Simulation summary

According to r²SCAN+rVV10, amorphous Si₀.₄₉₃B₀.₂₈₈N₀.₂₁₉:H (27 at.% H, density 2.413 g/cm³) (remark: a learned potential made the glass) has a harmonic specific heat at 500 K of 1.19 J/(g K) and a harmonic specific heat at 600 K of 1.29 J/(g K). At the DFT (r2SCAN) level, amorphous Fe61B34W5 (remark: a learned potential made the glass) shows a harmonic specific heat at 500 K of 0.490 J/(g K) and a harmonic specific heat at 600 K of 0.502 J/(g K). At the r²SCAN+rVV10 level, amorphous ZnGeTeOx (Zn:Ge:Te = 18:5:77) (remark: a learned potential made the glass) shows a harmonic specific heat at 100 K of 0.194 J/(g K), a harmonic specific heat at 150 K of 0.266 J/(g K), a harmonic specific heat at 200 K of 0.319 J/(g K), a harmonic specific heat at 250 K of 0.358 J/(g K), a harmonic specific heat at 300 K of 0.387 J/(g K) and a harmonic specific heat at 400 K of 0.424 J/(g K). According to r²SCAN+rVV10, amorphous SiZnOx (Si:Zn = 86:14) (remark: a learned potential made the glass) has a harmonic specific heat at 500 K of 0.894 J/(g K) and a harmonic specific heat at 600 K of 0.951 J/(g K). At the r²SCAN+rVV10 level, amorphous AlZrHfOx (Al:Zr:Hf = 56:26:18) (remark: a learned potential made the glass) shows a harmonic specific heat at 100 K of 0.164 J/(g K), a harmonic specific heat at 150 K of 0.269 J/(g K), a harmonic specific heat at 200 K of 0.358 J/(g K), a harmonic specific heat at 250 K of 0.428 J/(g K), a harmonic specific heat at 300 K of 0.481 J/(g K) and a harmonic specific heat at 400 K of 0.552 J/(g K). According to DFT (r2SCAN), Fe–Co–Si–B glass (39 at.% Fe, 31 at.% Co, 10 at.% Si and 20 at.% B) (remark: a learned potential made the glass) has a harmonic specific heat at 100 K of 0.226 J/(g K), a harmonic specific heat at 150 K of 0.332 J/(g K), a harmonic specific heat at 200 K of 0.399 J/(g K), a harmonic specific heat at 250 K of 0.442 J/(g K), a harmonic specific heat at 300 K of 0.470 J/(g K) and a harmonic specific heat at 400 K of 0.504 J/(g K). According to r²SCAN+rVV10, amorphous Sb38Ge24Se38 (remark: a learned potential made the glass) has a harmonic specific heat at 100 K of 0.198 J/(g K), a harmonic specific heat at 150 K of 0.230 J/(g K), a harmonic specific heat at 200 K of 0.244 J/(g K), a harmonic specific heat at 250 K of 0.251 J/(g K), a harmonic specific heat at 300 K of 0.256 J/(g K) and a harmonic specific heat at 400 K of 0.260 J/(g K). At the r²SCAN+rVV10 level, amorphous Al-Hf-O-N (cation ratio Al:Hf = 79:21, N/(N+O) = 0.46) (remark: a learned potential made the glass) shows a harmonic specific heat at 500 K of 0.615 J/(g K) and a harmonic specific heat at 600 K of 0.647 J/(g K). According to r²SCAN+rVV10, amorphous SiAlBOx (Si:Al:B = 58:33:9) (remark: a learned potential made the glass) has a harmonic specific heat at 500 K of 1.00 J/(g K) and a harmonic specific heat at 600 K of 1.07 J/(g K). At the r²SCAN+rVV10 level, amorphous TiLaOx (Ti:La = 66:34) (remark: a learned potential made the glass) shows a harmonic specific heat at 500 K of 0.583 J/(g K) and a harmonic specific heat at 600 K of 0.602 J/(g K). According to r²SCAN+rVV10, amorphous Si-Zr-O-N (cation ratio Si:Zr = 78:22, N/(N+O) = 0.76) (remark: a learned potential made the glass) has a harmonic specific heat at 500 K of 0.772 J/(g K) and a harmonic specific heat at 600 K of 0.822 J/(g K). According to r²SCAN+rVV10, amorphous HfAlLaTiOx (Hf:Al:La:Ti = 33:25:23:19) (remark: a learned potential made the glass) has a harmonic specific heat at 100 K of 0.155 J/(g K), a harmonic specific heat at 150 K of 0.234 J/(g K), a harmonic specific heat at 200 K of 0.297 J/(g K), a harmonic specific heat at 250 K of 0.344 J/(g K), a harmonic specific heat at 300 K of 0.380 J/(g K) and a harmonic specific heat at 400 K of 0.425 J/(g K). According to r²SCAN+rVV10, amorphous InZnZrOx (In:Zn:Zr = 79:11:10) (remark: a learned potential made the glass) has a harmonic specific heat at 100 K of 0.173 J/(g K), a harmonic specific heat at 150 K of 0.250 J/(g K), a harmonic specific heat at 200 K of 0.308 J/(g K), a harmonic specific heat at 250 K of 0.350 J/(g K), a harmonic specific heat at 300 K of 0.379 J/(g K) and a harmonic specific heat at 400 K of 0.415 J/(g K). According to r²SCAN+rVV10, amorphous Si72Ca28 oxide (remark: a learned potential made the glass) has a harmonic specific heat at 500 K of 0.932 J/(g K) and a harmonic specific heat at 600 K of 0.986 J/(g K). At the r²SCAN+rVV10 level, amorphous Ge–Sb–Te–Se (10 at.% Ge, 25 at.% Sb, 10 at.% Te and 55 at.% Se) (remark: a learned potential made the glass) shows a harmonic specific heat at 500 K of 0.262 J/(g K) and a harmonic specific heat at 600 K of 0.263 J/(g K). According to r²SCAN+rVV10, amorphous Si66Zr22Al12 oxynitride with 66% N (remark: a learned potential made the glass) has a harmonic specific heat at 100 K of 0.179 J/(g K), a harmonic specific heat at 150 K of 0.305 J/(g K), a harmonic specific heat at 200 K of 0.417 J/(g K), a harmonic specific heat at 250 K of 0.512 J/(g K), a harmonic specific heat at 300 K of 0.590 J/(g K) and a harmonic specific heat at 400 K of 0.704 J/(g K). According to r²SCAN+rVV10, amorphous SiC (atomic ratio Si:C = 11:89, density 3.115 g/cm³) (remark: a learned potential made the glass) has a harmonic specific heat at 500 K of 1.15 J/(g K) and a harmonic specific heat at 600 K of 1.30 J/(g K). According to r²SCAN+rVV10, amorphous Si-Al-O-N (cation ratio Si:Al = 78:22, N/(N+O) = 0.6) (remark: a learned potential made the glass) has a harmonic specific heat at 100 K of 0.193 J/(g K), a harmonic specific heat at 150 K of 0.349 J/(g K), a harmonic specific heat at 200 K of 0.490 J/(g K), a harmonic specific heat at 250 K of 0.612 J/(g K), a harmonic specific heat at 300 K of 0.715 J/(g K) and a harmonic specific heat at 400 K of 0.868 J/(g K). At the r²SCAN+rVV10 level, amorphous germanium silicon oxide (Si/(Ge+Si) = 0.42) (remark: a learned potential made the glass) shows a harmonic specific heat at 100 K of 0.234 J/(g K), a harmonic specific heat at 150 K of 0.346 J/(g K), a harmonic specific heat at 200 K of 0.436 J/(g K), a harmonic specific heat at 250 K of 0.509 J/(g K), a harmonic specific heat at 300 K of 0.569 J/(g K) and a harmonic specific heat at 400 K of 0.658 J/(g K). At the r²SCAN+rVV10 level, amorphous As–Te–Se (39 at.% As, 13 at.% Te and 48 at.% Se) (remark: a learned potential made the glass) shows a harmonic specific heat at 100 K of 0.215 J/(g K), a harmonic specific heat at 150 K of 0.252 J/(g K), a harmonic specific heat at 200 K of 0.270 J/(g K), a harmonic specific heat at 250 K of 0.279 J/(g K), a harmonic specific heat at 300 K of 0.285 J/(g K) and a harmonic specific heat at 400 K of 0.290 J/(g K). According to r²SCAN+rVV10, amorphous SiPBAlOx (Si:P:B:Al = 64:20:9:7) (remark: a learned potential made the glass) has a harmonic specific heat at 100 K of 0.267 J/(g K), a harmonic specific heat at 150 K of 0.417 J/(g K), a harmonic specific heat at 200 K of 0.544 J/(g K), a harmonic specific heat at 250 K of 0.652 J/(g K), a harmonic specific heat at 300 K of 0.743 J/(g K) and a harmonic specific heat at 400 K of 0.884 J/(g K). According to r²SCAN+rVV10, amorphous As–Te–Se (29 at.% As, 56 at.% Te and 15 at.% Se) (remark: a learned potential made the glass) has a harmonic specific heat at 100 K of 0.187 J/(g K), a harmonic specific heat at 150 K of 0.211 J/(g K), a harmonic specific heat at 200 K of 0.221 J/(g K), a harmonic specific heat at 250 K of 0.227 J/(g K), a harmonic specific heat at 300 K of 0.230 J/(g K) and a harmonic specific heat at 400 K of 0.233 J/(g K). According to r²SCAN+rVV10, amorphous Si-Zr-O-N (cation ratio Si:Zr = 92:8, N/(N+O) = 0.17) (remark: a learned potential made the glass) has a harmonic specific heat at 100 K of 0.225 J/(g K), a harmonic specific heat at 150 K of 0.367 J/(g K), a harmonic specific heat at 200 K of 0.489 J/(g K), a harmonic specific heat at 250 K of 0.592 J/(g K), a harmonic specific heat at 300 K of 0.679 J/(g K) and a harmonic specific heat at 400 K of 0.810 J/(g K). According to r²SCAN+rVV10, amorphous Hf74Al17Si9 oxide (remark: a learned potential made the glass) has a harmonic specific heat at 100 K of 0.123 J/(g K), a harmonic specific heat at 150 K of 0.187 J/(g K), a harmonic specific heat at 200 K of 0.239 J/(g K), a harmonic specific heat at 250 K of 0.279 J/(g K), a harmonic specific heat at 300 K of 0.310 J/(g K) and a harmonic specific heat at 400 K of 0.350 J/(g K).